First-principles data

1. CdTe, nickel replacing cadmium (Ni_{Cd}), on 1 of 16 sublattice sites: PBEsol+DMFT max. long-lived d moment (PM state) 0.772 Bohr magnetons, largest instantaneous d-electron local moment 1.059 Bohr magnetons